| Formula | Space group | Case | Method | Remark | Theoretical band gap Eg [eV] |
|---|---|---|---|---|---|
| YCuSnSe2S | Cc | (100) plane strained biaxially by +2.4% | evGW@r2SCAN | - | 1.9 |
| SnF4 (tin tetrafluoride) | I-43m | - | rVV10 | doubtful: two programs disagree under rVV10 | 2.1 |